One H2O molecule in regular-density glassy SiO₂ (structure created by bond switching) was studied in transition-state theory on r²SCAN+rVV10 (remark: not checked against measurements; the glass is a bond-switching model; may hold only below about 10^4 Pa; uncertain by an order of magnitude or more; a real film may be far more permeable; in some cells a lower path may be missing), where its log10 of the permeability in mol/(m s Pa) (dilute gas, 25 °C, median over 5 cells) equals -18.3.
Within transition-state theory on r²SCAN+rVV10, one H2 molecule in organosilicate glass (SiCOH) in porous form (methyl:Si = 2:3, cell formula Si₂₇C₁₈O₄₅H₅₄) (bottleneck geometry for a single cell: centre to nearest atom of the empty glass 2.77 Å, shortest guest–glass separation H···H 2.72 Å) (remark: not checked against measurements; the glass is a bond-switching model; may be far too high, as there is hardly a barrier; the top is approximate, as no saddle converged; uncertain by an order of magnitude or more; a real film may be far more permeable) is found to have a log10 of the permeability in mol/(m s Pa) (that cell's, dilute gas, 25 °C) of -11.4, a log10 of the permeability in mol/(m s Pa) (that cell's, dilute gas, 200 °C) of -11.3 and a log10 of the permeability in mol/(m s Pa) (that cell's, dilute gas, 400 °C) of -11.2.